DFT results

## monocation [Sn(C6H5O2)(H2O)2]⁺ in water solution, distorted seesaw, singlet, ligand bound by 1 phenolic O and 1 phenolic OH, protonated at coordinated phenolic O; ligand, in any protonation state: catecholate
B3LYP-D4/C-PCM with no outer waters results
distance from the most positive H to its bonded O atom: 0.973 Å
ZPE: 382.2 kJ mol⁻¹
tin coordination number (CN): 4

## TaOF2(OH)2(H2O)⁻ (aq), six-coordinate, distorted octahedral, singlet spin state
B3LYP-D4/C-PCM with no outer waters results
distance from the most positive H to its bonded O atom: 0.971 Å
ZPE: 145.2 kJ mol⁻¹
tantalum coordination number (CN): 6

## Ge(H3SiO4)2(OH)3⁻ (aq), trigonal bipyramidal, singlet, ligand bound by 2 O, protonated at O ×6; ligand, in any protonation state: silicate
B3LYP-D4/C-PCM with no outer waters results
distance from the most positive H to its bonded O atom: 0.969 Å
ZPE: 360.3 kJ mol⁻¹
germanium coordination number (CN): 5

## Ca(C2O4)(OH)(H2O)6⁻ (aq), distorted dodecahedral, singlet, ligand bound by 1 carboxyl O; ligand, in any protonation state: oxalate
B3LYP-D4/C-PCM with no outer waters results
distance from the most positive H to its bonded O atom: 0.969 Å
ZPE: 479.3 kJ mol⁻¹
calcium coordination number (CN): 8

## water-solvated [Ge(C3H2O4)(H2O)] complex, trigonal pyramidal, singlet, ligand bound by 2 carboxyl O; ligand, in any protonation state: malonate
B3LYP-D4/C-PCM with no outer waters results
distance from the most positive H to its bonded O atom: 0.975 Å
ZPE: 208.2 kJ mol⁻¹
germanium coordination number (CN): 3